We ran GGA-PBE on LuNi5 in P6/mmm (+1% uniaxial strain along [1-100]) and found that its DOS near E_F (about ±0.2 eV) is 1.029 states/eV per atom, its spin polarization near the Fermi level is -33.30 %, its highest spin moment of any atom is 0.373 Bohr magnetons, its E(ε) − E(0) is 0.789 meV per atom and its σ (uniaxial, tension positive) is 1.843 GPa.